Simulation summary

crystal; space group; theory; density [g/cm^3]; average nearest-neighbor distance [Å]; unit-cell edge length a [Å]; c [Å]; mean interatomic distance between manganese and its 8 nearest neighbouring atoms [Å]; mean interatomic distance between ruthenium and its 8 nearest neighbouring atoms [Å]
tetragonal MnRu2Al5; I4/mmm, no. 139; PBEsol; 6.073; 2.544; 4.348; 22.67; 2.566; 2.563